First-principles data

formula & functional & remark & result \\
\hline
zirconium silicon yttrium oxide glass (Zr$_{0.4}$Si$_{0.3}$Y$_{0.3}$O$_{1.85}$) & r2SCAN with HSE06's shift & a learned potential made the glass & computed Tauc gap 5.55 eV; refractive index at 633 nm 1.920 \\
S-Se-Ge-Te glass (29 at.% Se, 16 at.% Ge and 11 at.% Te, balance S) & DFT-r2SCAN & a learned potential made the glass & static dielectric constant 7.85 \\
lanthanum yttrium zirconium strontium oxide glass (La$_{0.3}$Y$_{0.28}$Zr$_{0.23}$Sr$_{0.19}$O$_{1.52}$) & r2SCAN with HSE06's shift & a learned potential made the glass & computed Tauc gap 5.12 eV; refractive index at 633 nm 2.015 \\
zirconium scandium tantalum yttrium oxide glass (Zr$_{0.43}$Sc$_{0.29}$Ta$_{0.18}$Y$_{0.1}$O$_{1.895}$) & DFT-r2SCAN & a learned potential made the glass & static dielectric constant 21.0 \\
hafnium zirconium aluminum oxide glass (Hf$_{0.6}$Zr$_{0.28}$Al$_{0.12}$O$_{1.94}$) & DFT-r2SCAN & a learned potential made the glass & static dielectric constant 20.9 \\
amorphous Ge50Se25Te25 & r2SCAN+rVV10 & a learned potential made the glass & density 5.190 g/cm³; Young's modulus 29.7 GPa; mean coordination 3.00; mean bond length 2.603 Å; formation energy -0.0218 eV/atom \\
Sc-doped Al$_{2}$O$_{3}$ glass (8 cation % Sc) & DFT-r2SCAN & a learned potential made the glass & static dielectric constant 9.02 \\
La$_{38.4}$Al$_{5.2}$O$_{38.3}$N$_{18}$ glass & r2SCAN+rVV10 & a learned potential made the glass & density 5.918 g/cm³; Young's modulus 72.4 GPa; mean coordination of the cations 5.53; mean bond length 2.413 Å; formation energy -2.84 eV/atom \\
amorphous Zr86Hf14 oxynitride with 19% N & DFT-r2SCAN & a learned potential made the glass & static dielectric constant 24.8 \\
indium gallium magnesium zinc oxide glass (In$_{0.49}$Ga$_{0.32}$Mg$_{0.12}$Zn$_{0.07}$O$_{1.405}$) & r2SCAN+rVV10 & a learned potential made the glass & density 5.998 g/cm³; Young's modulus 111 GPa; mean coordination of the cations 5.13; mean bond length 2.061 Å; formation energy -1.95 eV/atom \\
Zn-Te-O glass (cation ratio Zn:Te = 19:81) & r2SCAN+rVV10 & a learned potential made the glass & density 5.542 g/cm³; Young's modulus 48.0 GPa; mean coordination of the cations 4.07; mean bond length 1.964 Å; formation energy -1.17 eV/atom \\
Si-Na-O glass (cation ratio Si:Na = 77:23) & r2SCAN+rVV10 & a learned potential made the glass & density 2.304 g/cm³; Young's modulus 57.4 GPa; mean coordination of the cations 4.26; mean bond length 1.847 Å; formation energy -2.87 eV/atom \\